Computed values

r2SCAN+rVV10 gives the reaction OH* + phenol → OPh* + H2O (surface group's replacement) on hydroxylated rutile SnO$_2$(110) with 4.7 terminal OH and 4.7 μ-OH per nm² (1.29 nm² surface cell) (remark: sensitive to the slab's thickness) a length of the new Sn-O bond in the product of 2.05 Å.
r2SCAN+rVV10 predicts that the reaction O-Sn(NMe2)2(OH)* + H2O → O-Sn(NMe2)(OH)2* + HNMe2 (co-reactant's ligand exchange; following O-H* + Sn(NMe2)4 → O-Sn(NMe2)3* + HNMe2 and then O-Sn(NMe2)3* + H2O → O-Sn(NMe2)2(OH)* + HNMe2; the grafted Sn is bonded to one O of the surface) on α-cristobalite SiO2(101) with 4.9 single silanols per nm² (1.63 nm² cell) has a length of the new Sn-O bond in the product of 1.97 Å and a length of the new H-O bond in the product of 0.98 Å.